crystal & system & functional & remark & structural energy difference relative to the R3m form [meV atom⁻¹] \\
\hline
4H-SiC & started as P63mc (form 1) & revTPSS & doubtful: it includes the strain energy of another functional's geometry & -0.30 \\